formula; system; method; remark; infrared intensity (per cell, field normal to the surface) [km/mol]
(101) surface of α-cristobalite SiO2 with 4.9 Q³ silanols/nm²; "band of the bend of OH bonded to Si (the highest in wavenumber of 3 such; one mode per cell) at the reacting site after the step O-H* + Hf(OMe)4 → O-Hf(OMe)3* + MeOH, 1.6 nm² per periodic cell"; PBEsol; "not checked against measurements; the product may have lower forms"; 3.6
otherwise H-covered Si(001)-2×1; band of the Ge-Si stretch of SiH3 bonded to Ge (one mode per cell) at the reacting site after the step SiH4(g) → SiH3* + H* (at the two atoms of one dimer (bare Ge and bare Ge)), 2.4 nm² cell; PBEsol; "not checked against measurements; the product may have lower forms"; 0.1